First-principles data

[hybrid DFT (HSE06)] zinc blende ZnS (F-43m), Ge_Zn: distance from the Ge atom to its nearest neighbour, S (charge +1) = 2.38 Å, displacement of the Ge atom from the lattice site (charge +1) = 0.05 Å, distance from the Ge atom to its nearest neighbour, S (charge 0) = 2.49 Å, displacement of the Ge atom from the lattice site (charge 0) = 0.23 Å